When Au on Sn's site in rutile SnO2 (space group P42/mnm) (charge -1, spin 1, about D2h symmetry, nucleus: Sn with 6 O at 2.02 to 2.07 Å, 3.72 Å from the atom with the most spin, mean of 4 alike) is calculated with DD-PBE0 on HSE06 geometries (remark: the ground state is unsure; the isotropic part lacks core polarization), the isotropic component of the tin-119 hyperfine tensor is -17.1 MHz and the anisotropic part (A∥ − a)/2 of the ¹¹⁹Sn hyperfine interaction is -2.76 MHz.
We ran r2SCAN-D4//ωB97X-D3(BJ) on the product complex of the gas-phase silylation Cu(iPr-amd) + SiH2Cl2 → Cu(SiHCl2) + HiPr-amd (singlet; HiPr-amd: N,N'-diisopropylacetamidine, iPr-amd: N,N'-diisopropylacetamidinate) (remark: not checked against measurements) and found that its enthalpy relative to the separated reactants at 298 K is -211.1 kJ mol⁻¹.
We ran r2SCAN molecular dynamics on one impact of a neutral 25 eV O atom on TiN(100) surface without adsorbates (normal impact, 0.1 Å off the highest Ti site, straight-line path 0.10 Å from an Ti 0.2 Å beneath the top and 0.10 Å from an N 2.2 Å beneath the top, slab temperature 0 K, depth zero at the host's top atom, positive beneath and negative above it) (remark: the pseudopotentials make the closest collision's repulsion too high; one trajectory, not a mean) and found that its Ek(projectile) at t = 23.7 fs is 11.07 eV.
We ran r2SCAN+rVV10 on the band of the antisymmetric C-H stretch of CH3 bonded to C (mixed with the C-H stretch of CH2 bonded to two C; 2 modes per cell) at the reacting site after the step O-H* + Si(nPr)Cl3 → O-Si(nPr)Cl2* + HCl on hydroxylated α-Al2O3(0001) surface with 15.3 bridging OH groups per nm² (slab model with a cell area of 1.4 nm²) (remark: such values missed their lab check in r2SCAN+rVV10; the product may have lower forms) and found that its intensity-weighted harmonic frequency ΣI_iω_i/ΣI_i is 3060 1/cm, its Morse-estimated fundamental ν01 is 2931 1/cm and its harmonic band position after H → D exchange is 2266 1/cm.